Calculated properties

According to PBEsol, cubic HfO2 (#225) has an energy difference ΔE with respect to the P21/c phase of 69.45 meV per atom. According to PBEsol, cubic ZrO2 (#225) has an energy difference ΔE with respect to the P21/c phase of 47.01 meV per atom. At the SCAN level, cubic YNa3Cl6 (#225) (remark: doubtful: it includes the strain energy of another functional's geometry) shows an energy difference ΔE with respect to the P21/c phase of 158.3 meV per atom. At the PET-OMat-S (machine-learned potential) level, tetragonal ZrSe2 (#137) (remark: doubtful: it includes the strain energy of another functional's geometry) shows an energy difference ΔE with respect to the P21/c phase of 162.1 meV per atom. At the LDA level, trigonal ZrS2 (#164) (remark: doubtful: it includes the strain energy of another functional's geometry) shows an energy difference ΔE with respect to the P21/c phase of 8.35 meV per atom. At the PBE+D3 level, orthorhombic ZnGeN2 (remark: doubtful: it includes the strain energy of another functional's geometry) shows an energy difference ΔE with respect to the P21/c phase of -95.38 meV per atom. According to PBE, HfZrO4 (I41/a) (remark: doubtful: it includes the strain energy of another functional's geometry) has an energy difference ΔE with respect to the P21/c phase of 15.33 meV per atom. According to PBEsol, Bi2O3 (P-421c) has an energy difference ΔE with respect to the P21/c phase of 30.24 meV per atom. At the TPSS level, α-WO3 (#130) (remark: doubtful: it includes the strain energy of another functional's geometry) shows an energy difference ΔE with respect to the P21/c phase of 3.85 meV per atom. At the rigid-ion Morse (force field) level, MgSiO3 perovskite shows an energy difference ΔE with respect to the P21/c phase of 169.2 meV per atom. According to MACE-MPA-0 (machine-learned potential), orthorhombic WCaSr2O6 (#59) has an energy difference ΔE with respect to the P21/c phase of 70.95 meV per atom. At the PBE+D3 level, tetragonal Ag2Te (#139) (remark: doubtful: it includes the strain energy of another functional's geometry) shows an energy difference ΔE with respect to the P21/c phase of 73.64 meV per atom. According to vdW-DF-cx, fluorite TiO2 (#225) has an energy difference ΔE with respect to the P21/c phase of 213.6 meV per atom. According to r2SCAN+D4, hexagonal NaSb (#194) (started as NiAs type) (remark: doubtful: it includes the strain energy of another functional's geometry) has an energy difference ΔE with respect to the P21/c phase of 558.0 meV per atom. According to PBE+U, HfVO4 (Pmn21) (remark: doubtful: it includes the strain energy of another functional's geometry) has an energy difference ΔE with respect to the P21/c phase of -12.28 meV per atom. According to PBE+D3, tetragonal CuCl2 (#123) (remark: doubtful: it includes the strain energy of another functional's geometry) has an energy difference ΔE with respect to the P21/c phase of 184.2 meV per atom. According to PET-OMat-S (machine-learned potential), FeTaO4 (C2/m) has an energy difference ΔE with respect to the P21/c phase of -28.76 meV per atom. According to PBE, RbH2PO4 (I-42d) has an energy difference ΔE with respect to the P21/c phase of 3.18 meV per atom. At the PET-OMAD-S (machine-learned potential) level, orthorhombic MoO3 (#63) (remark: doubtful: it includes the strain energy of another functional's geometry) shows an energy difference ΔE with respect to the P21/c phase of 49.70 meV per atom. At the PET-MAD-S 1.6 (machine-learned potential) level, cubic AgF2 (#225) (remark: doubtful: it includes the strain energy of another functional's geometry) shows an energy difference ΔE with respect to the P21/c phase of 126.4 meV per atom. According to PET-OMat-S (machine-learned potential), orthorhombic CoAs2 (#58) has an energy difference ΔE with respect to the P21/c phase of 22.12 meV per atom. At the PBEsol level, monoclinic SbNbO4 (#14) (started as P-1) shows an energy difference ΔE with respect to the P21/c phase of 0.00 meV per atom. At the PET-OMat-S+D3(BJ) (machine-learned potential) level, Se (R-3) shows an energy difference ΔE with respect to the P21/c phase of -34.27 meV per atom. At the LDA level, monoclinic NbNO (#12) (remark: doubtful: it includes the strain energy of another functional's geometry) shows an energy difference ΔE with respect to the P21/c phase of 118.6 meV per atom.